First-principles data

DFT (r2SCAN) gives the (111) surface of L12 TiNi3 (space group Pm-3m) (8.2 Å film) a γ_surf of 2.37 J/m2.
DFT-PBE gives GeHfO₄ (100) (space group I4̄m2) (3.8 Å film) an ionization energy of 7.62 eV.
DFT-PBEsol gives LiNaSb₂Se₄ (010) (space group Cm) (11.5 Å film) a calculated bandgap energy of 0.43 eV.
DFT-PBE gives BiIn (112̄0) (space group P6₃/mmc) (6.5 Å film) a mean nearest-neighbour (NN) spacing of 3.001 angstrom, a z_max − z_min of the slab's atomic positions of 4.942 angstrom and a closest atom–atom distance of 2.957 angstrom.
DFT-PBEsol predicts that HfS₁₆Sn₄Zr₃ (space group P2/m) has a volume of 23.0 Å³/atom.
DFT (r2SCAN) gives SnPb3CGe3 (space group Amm2) a N(E) within ~0.4 eV of EF of 0.242 states/eV per atom.
DFT-PBEsol gives C₂Ca-I (110) (16.2 Å film) an ionization energy of 4.92 eV.
PET-MAD-S 1.6 (machine-learned potential) predicts that In₂N₅Sc₃ (110) (space group I4/mmm) (6.9 Å film) has a γ_surf of 1.18 J/m2.
DFT-PBE gives Ag₂Ni₃Sn₂ (001) (space group C2/m) (15.2 Å film) a N(E) within ~0.2 eV of EF of 0.684 states/eV per atom.
DFT (r2SCAN) gives P at the Te position (PTe) (next to 3 Bi) in a sheet of Bi₂GeTe₄ (1 in 16) (remark: doubtful: it includes the strain energy of another functional's geometry) a substitutional energy of 1.15 eV.
DFT (r2SCAN) gives CuI (space group P3m1) a calculated bandgap energy of 2.05 eV. As measured, CuI (sphalerite, F-43m) has a band gap of 3.06 eV (298 K).
DFT (r2SCAN) predicts that the (110) surface of zinc-blende GaN (space group F-43m) (8.0 Å film) has an ionization energy of 5.94 eV. In experiments on GaN (P63mc), the ionisation energy is 7.5 eV (p-type; sum of electron affinity and band gap).
PW91 gives GeO₈Sn₃ (space group Pmmm) (remark: doubtful: it includes the strain energy of another functional's geometry) a heat of formation of -1.62 eV per atom.
PET-OMAD-S (machine-learned potential) predicts that C₂NbTa (space group P6̄m2) has a volume of 12.9 Å³/atom.
MACE-MPA-0 (machine-learned potential) gives Li₂NbO₆Ta (space group R3) a heat of formation of -2.76 eV per atom.
DFT (LDA) gives Nb3Mo3C5N (space group P31m) (remark: doubtful: it includes the strain energy of another functional's geometry) a heat of formation of -0.32 eV per atom.
DFT-PBE predicts that Br at the Cl position (BrCl) in fluorite-type Cl₂Sr (1 in 16) has a substitutional energy of 0.52 eV.
DFT-PBE gives a neutral O vacancy (VO) (site 6 of 6) in Ba₂O₉SrTi₃ (space group P4mm) (30-atom cell, from the pure elements) (remark: doubtful: it includes the strain energy of another functional's geometry) a formation energy of 4.91 eV.
r2SCAN+SOC predicts that Ge₂HfSi₂Ti (110) (space group F222) (8.7 Å film) has a N(E) within ~0.2 eV of EF of 0.467 states/eV per atom.
DFT-PBEsol gives Cd at the Al position (CdAl) (next to 6 Al, 2 Ir and 6 Pt) in Al₄IrNiPt₂ (space group Pmm2) (6.25% Cd) a lattice parameter a of 2.953 angstrom, a b of 4.300 angstrom, a lattice constant c of 8.653 angstrom, an average bond length at the dopant site (14 nearest neighbors) of 2.879 angstrom and an atomic volume change ΔΩ/Ω0 of 1.661 %.
HSE06@PBE predicts that the (11-20) surface of MgZnO2 (space group P3m1) (6.6 Å film) has an electron affinity χ of 3.39 eV.
DFT-PBE gives Ga substituting for Cu (next to 4 Al, 4 Cu and 4 Pd) in FePd3Cu3Al (space group P-4m2) (16.7% Ga) a N(E) within ~0.4 eV of EF of 0.614 states/eV per atom, a spin polarisation of the electronic states near the Fermi level of -51.81 %, a net μ_spin per cell of 6.833 μ_B and a largest on-site spin moment of 2.990 μ_B.
DFT-PBE predicts that ClOPSb₂ (100) (space group P4/nmm) (3.9 Å film) has an electron affinity χ of 4.14 eV.
DFT-PBE predicts that Co₂IrRh (space group Pmm2) has a calculated bandgap energy of 0.00 eV.
PBE+D3(BJ) gives a two-dimensional structure of alpha-BrHfN (2 layers) a mean nearest-neighbour (NN) spacing of 2.327 angstrom, a vertical distance between the top and bottom atoms of 14.52 angstrom and a mean interlayer distance of 8.636 angstrom.
rev-vdW-DF2 predicts that a two-dimensional structure of BN (space group P6̄m2) (2 layers) has a mean nearest-neighbour (NN) spacing of 1.449 angstrom, a vertical distance between the top and bottom atoms of 3.283 angstrom and a mean interlayer distance of 3.281 angstrom.
vdW-DF-C09 gives Hg at the Ga position (HgGa) in Al₂GaN₃ (space group Cmc2₁) (1 in 4) (remark: doubtful: it includes the strain energy of another functional's geometry) a substitutional energy of 4.70 eV.
DFT (LDA) predicts that B at the C position (BC) (site 1 of 3) in CGeSi₂ (space group Cm) (16.7% B) has a N(E) within ~0.4 eV of EF of 0.122 states/eV per atom.
DFT-PBEsol predicts that AlGaPSb (112̄0) (space group P3m1) (4.1 Å film) has a γ_surf of 0.46 J/m2.
SCAN gives a two-dimensional structure of Bi₃SbSe₃Te₃ an ionization energy of 5.39 eV.
DFT (LDA) predicts that O₆Pb₂TiZr (space group Amm2) has an average electron effective mass of 0.33 m0.
DFT-PBEsol predicts that Hf₂NiSi₈Ti (space group Pm) has a lattice parameter a of 6.959 angstrom, a b of 3.564 angstrom and a lattice constant c of 7.534 angstrom.